Calculations on orthorhombic Zr2InB2 (Cmmm, orthorhombic) with r²SCAN yield a cell volume per atom of 15.4 Å³ per atom.

Calculations on Fr6ICl5 (C2/m) with r²SCAN+rVV10 yield an I 5p orbital occupancy per atom of 5.7, a VBM-referenced center of mass of the occupied I 5p partial DOS of -0.10 eV, a Cl 3p orbital occupancy per atom of 5.8 and a VBM-referenced center of mass of the occupied Cl 3p partial DOS of -0.86 eV.

With r²SCAN, we obtain for Ru-99 Mossbauer data on tetragonal Sc2Ru5ZnSi2 (P4/mbm, tetragonal) a mean isomer shift δ with respect to metallic ruthenium of -0.36 mm/s.

With r²SCAN, we obtain for orthorhombic MnRu6Ga5 (Cmmm, orthorhombic) a Ru–Ga nearest-neighbor distance of 2.56 Å and a Mn–Ru nearest-neighbor distance of 2.60 Å.

With r²SCAN, we obtain for orthorhombic Mg8Ga3Ge2 (Cmmm, orthorhombic) an average interband ε₂ between 800 and 2500 nm of 27.

With r²SCAN shifted to the HSE06 gap, we obtain for orthorhombic RaGdCuS3 (Cmcm, orthorhombic) a calculated E_onset − Eg of 0.61 eV, a direct absorption edge (α = 10 μm⁻¹) of 3.53 eV, an absorption coefficient at 589 nm from direct transitions of 0.00 per μm and a photovoltaic efficiency limit of a 0.5 μm film from direct optical transitions of 5.4 %.

Calculations on orthorhombic RbSr4(BO3)3 (Ama2, orthorhombic) with r²SCAN yield an average QTAIM atomic volume of Rb of 22.6 Å3, an average QTAIM atomic volume of Sr of 15.9 Å3, an average QTAIM atomic volume of B of 1.6 Å3 and an average QTAIM atomic volume of O of 15.5 Å3.

Calculations on hexagonal Hf6PtIn2 (P-62m, hexagonal) with r²SCAN yield an In 5p orbital occupancy per atom of 2.5 and a normalized first moment of the occupied In 5p projected density of states about EF of -2.44 eV.

Calculations on orthorhombic MgZn10In (Pmmm, orthorhombic) with r²SCAN yield a formation enthalpy of 0.03 eV atom⁻¹.

Calculations on BiTeSe (C2/m) with r²SCAN + spin-orbit coupling yield a valence-band spin splitting of 0.00 meV, a valence-band spin-splitting coefficient α of 0.00 eV Å, a spin-orbit-induced spin splitting in the conduction band of 0.00 meV and a conduction-band spin-splitting constant α of 0.00 eV Å.

With r²SCAN, we obtain for tetragonal Sc2Zr2Ag (I4/mmm, tetragonal) a formation enthalpy of -0.08 eV atom⁻¹.

Calculations on Ba2Sr3Sb3 (P63/mcm) with r²SCAN+rVV10 yield a Sr–Sb nearest-neighbor distance of 3.30 Å and a Ba–Sb nearest-neighbor distance of 3.58 Å.

Calculations on trigonal RbKCeCl6 (P-31c, trigonal) with r²SCAN+rVV10 yield a modulus of the chlorine nuclear quadrupole coupling e²Qq/h of 7.74 MHz and a highest Cl NQR frequency of 3.91 MHz.

With r²SCAN+rVV10, we obtain for Ba4OBr6 (P63mc) a linear pressure coefficient of Eg of 80.8 meV/GPa, a calculated dE_g/d ln V of -2.49 eV and a B of 30.8 GPa.

With r²SCAN+rVV10 shifted to the HSE06 gap, we obtain for monoclinic Hg2SeBrCl (C2/m, monoclinic) a static refractive index n(0) of 2.32, an electronic part of the relative permittivity (εel) of 5.40, a refractive index n (λ = 589 nm) of 2.53, a long-wavelength Δn of 0.252, a birefringence at a wavelength of 589 nm of 0.435 and a direct absorption edge (α = 1 μm⁻¹) of 2.53 eV.

With HSE, we obtain for Mg2NbPt3Sb3 (Cc) a calculated band-gap energy of 0.76 eV.